Computed values

[rev-vdW-DF2//r²SCAN+rVV10] bare (0001) face of ruthenium, reaction Ru(acac)3 → Ru(acac)2* + acac* (Ru(acac)3 = tris(acetylacetonato)ruthenium) at a full inhibitor layer of acetic acid (bound by AcOH → C2H3O2* + ½ H2; 7.6 per nm²), less one molecule per cell,, 1.57 nm² cell (remark: not checked against measurements; a surface atom is drawn up, over an unknown barrier; from a constrained structure, not a true saddle): apparent activation energy relative to the separated reactants = 5.76 eV, surface reaction barrier starting from the adsorbed state = 6.70 eV, inhibitor-induced shift in transition-state energy (inhibited minus uninhibited surface, each at its best site) = 8.89 eV
[rev-vdW-DF2//r²SCAN+rVV10] amorphous HfO2 with 6.7 OH per nm², reaction O-H* + HfCl4 → O-HfCl3* + HCl at a full inhibitor layer of imidazole (bound by imidazole + OH* → C3H3N2* + H2O; 3.3 per nm²), 1.19 nm² cell (remark: not checked against measurements; an unconfirmed saddle; one patch of a glass that a learned potential made): apparent activation energy relative to the separated reactants = -0.64 eV, surface reaction barrier starting from the adsorbed state = 1.28 eV, inhibitor-induced shift in transition-state energy (inhibited minus uninhibited surface, each at its best site) = 0.68 eV
[r²SCAN+rVV10] bare W(110), reaction Hf(NMe2)4 → C8H23HfN4* + H* (by C-H scission; Hf(NMe2)4 = tetrakis(dimethylamido)hafnium) at a full inhibitor layer of butyltrihydroxysilane (bound by Si(nBu)(OH)3 → SiC4H11O3* + ½ H2; 5.4 per nm²), less one molecule per cell,, 1.48 nm² cell (remark: not checked against measurements; from a constrained structure, not a true saddle; the reference layer relaxed to a lower form): apparent activation energy relative to the separated reactants = 4.25 eV, surface reaction barrier starting from the adsorbed state = 4.87 eV, inhibitor-induced shift in transition-state energy (inhibited minus uninhibited surface, each at its best site) = 7.87 eV
[ωB97M-V//r²SCAN+rVV10] a-SiO2 with a surface OH coverage of 4.1 per nm², reaction O-H* + Mo(MeCp)(CO)2(NO) → O-Mo(CO)2(NO)* + MeCpH (Mo(MeCp)(CO)2(NO) = dicarbonyl(methylcyclopentadienyl)(nitrosyl)molybdenum) at a full inhibitor layer of acetic acid (bound by AcOH + OH* → C2H3O2* + H2O; 3.4 per nm²), 1.45 nm² cell (remark: not checked against measurements; one patch of a glass that a learned potential made; the slab has a lower form): apparent activation energy relative to the separated reactants = 2.02 eV, surface reaction barrier starting from the adsorbed state = 2.82 eV, inhibitor-induced shift in transition-state energy (inhibited minus uninhibited surface, each at its best site) = 1.29 eV, E(adsorbed products) − E(separated reactants) = 0.31 eV, overall energy change of reaction from isolated reactants to isolated products = 0.96 eV
[optB88-vdW//r²SCAN+rVV10] bare (111) face of copper, reaction [C8H20NSi]* + Ru(EtCp)2 → EtCp* + [C8H20NSi]Ru(EtCp)* (Ru(EtCp)2 = bis(ethylcyclopentadienyl)ruthenium) at a full inhibitor layer of butyl(dimethylamino)dimethylsilane (bound by SiMe2(nBu)(NMe2) → SiC8H20N* + ½ H2; 1.3 per nm²), less one molecule per cell,, 1.48 nm² cell (remark: not checked against measurements; from a constrained structure, not a true saddle): apparent activation energy relative to the separated reactants = 3.38 eV, surface reaction barrier starting from the adsorbed state = 4.61 eV
[rev-vdW-DF2//r²SCAN+rVV10] wurtzite CoO(0001) with 5.7 bridging OH per nm² (a model of native cobalt oxide), reaction Ru(tmm)(CO)3 → Ru(tmm)(CO)2* + CO (Ru(tmm)(CO)3 = tricarbonyl(trimethylenemethane)ruthenium) at a full inhibitor layer of (dimethylamino)trimethylsilane (bound by SiMe3(NMe2) + H* → SiC3H9* + C2H7N; 2.8 per nm²), 1.40 nm² cell (remark: not checked against measurements; from a constrained structure, not a true saddle; this method nearly closes the oxide's gap): apparent activation energy relative to the separated reactants = 3.26 eV, surface reaction barrier starting from the adsorbed state = 3.59 eV, inhibitor-induced shift in transition-state energy (inhibited minus uninhibited surface, each at its best site) = 2.36 eV
[r²SCAN+rVV10] bare (0001) face of cobalt, reaction Hf(NMe2)4 → C8H23HfN4* + H* (by C-H scission; Hf(NMe2)4 = tetrakis(dimethylamido)hafnium) at a full inhibitor layer of butanal (bound by butanal → C4H7O* + ½ H2; 6.1 per nm²), 1.47 nm² cell (remark: not checked against measurements; a structure isn't fully relaxed; from a constrained structure, not a true saddle; the inhibitors move aside, over an unknown barrier): apparent activation energy relative to the separated reactants = 4.85 eV, surface reaction barrier starting from the adsorbed state = 5.43 eV
[ωB97M-V//r²SCAN+rVV10] a-Al2O3 with a surface OH coverage of 7.2 per nm², reaction O-H* + MoO2(acac)2 → O-MoO2(acac)* + Hacac (MoO2(acac)2 = bis(acetylacetonato)dioxomolybdenum) at a full inhibitor layer of (dimethylamino)trimethylsilane (bound by SiMe3(NMe2) + H* → SiC3H9* + C2H7N; 2.7 per nm²), 1.11 nm² cell (remark: not checked against measurements; from a constrained structure, not a true saddle; one patch of a glass that a learned potential made; the slab has a lower form; the true top may be higher): apparent activation energy relative to the separated reactants = 0.30 eV, surface reaction barrier starting from the adsorbed state = 1.29 eV
[r²SCAN+rVV10] O-terminated TiN(111) with 1 ML O on the sites of the next N layer and H on 1/3 of the O atoms, reaction O-H* + Ru(PhEt)(Et-chd) → O-Ru(PhEt)(Et-chd·H)* (Ru(PhEt)(Et-chd) = (1-ethyl-1,4-cyclohexadiene)(ethylbenzene)ruthenium), 0.93 nm² cell (remark: this method missed its lab check on barriers; a higher saddle may lie on the way): apparent activation energy relative to the separated reactants = 0.33 eV
[ωB97M-V//r²SCAN+rVV10] La2O3(0001) (hexagonal, hydroxylated, 10.0 OH/nm²), reaction MoCl5 → MoCl4* + Cl*, 1.20 nm² cell (remark: r2SCAN+rVV10 missed its lab check on barriers; a higher saddle may lie on the way; a lower path may exist; other bonds change too; the slab has a lower form; the surface has many forms, and lower ones may exist): apparent activation energy relative to the separated reactants = -4.49 eV
[ωB97M-V//r²SCAN+rVV10] amorphous Si3N4 with 4.3 NH2 and 4.3 NH per nm², reaction N-H* + Hf(NMe2)4 → N-Hf(NMe2)3* + HNMe2 (Hf(NMe2)4 = tetrakis(dimethylamido)hafnium) at a full inhibitor layer of octylphosphonic acid (bound by OctPO3H2 + NH2* → PC8H18O3* + NH3; 4.3 per nm²), less one molecule per cell,, 1.16 nm² cell (remark: not checked against measurements; from a constrained structure, not a true saddle; its edge-sharing tetrahedra may be unusually reactive; one patch of a glass that a learned potential made; the reference layer relaxed to a lower form; the slab has a lower form): apparent activation energy relative to the separated reactants = 4.08 eV, surface reaction barrier starting from the adsorbed state = 4.84 eV, inhibitor-induced shift in transition-state energy (inhibited minus uninhibited surface, each at its best site) = 5.07 eV
[HSE06-D3(BJ)//r²SCAN+rVV10] rutile SnO2(110) bearing 4.7 on-top (terminal) OH and 4.7 bridging OH per square nanometre, reaction O-H* + HfCl4 → O-HfCl3* + HCl at a full inhibitor layer of (dimethylamino)trimethylsilane (bound by SiMe3(NMe2) + H* → SiC3H9* + C2H7N; 2.3 per nm²), less one molecule per cell,, 1.29 nm² cell (remark: not checked against measurements; an unconfirmed saddle; sensitive to the slab's thickness): apparent activation energy relative to the separated reactants = -1.30 eV, surface reaction barrier starting from the adsorbed state = 0.77 eV, inhibitor-induced shift in transition-state energy (inhibited minus uninhibited surface, each at its best site) = -0.03 eV